low-density amorphous structure of InGaZnO₄ at 4.75 grams per cubic centimetre, O atom (bonded to 1 In, 1 Ga and 1 Zn; 3.00 Å from the defect) at an O vacancy holding two H (charge +2; as one H on metal and a hydroxyl; the missing O was bonded to 2 In and 1 Zn; nearest metals In at 2.0 Å, Zn at 2.5 Å, Zn at 2.8 Å, Zn at 3.7 Å and Ga at 4.0 Å); r²SCAN (remark: not checked against measurements; a learned potential made the glass; includes a lasting rearrangement of the glass; without the cell's charged background, about 0.2 eV higher per unit of positive charge; with the core hole its sign may differ); initial-state O 1s binding-energy shift (relative to its element's mean in the defect-free film) 0.25 eV; initial-state O 1s binding-energy shift (relative to the same atom without the defect) -0.14 eV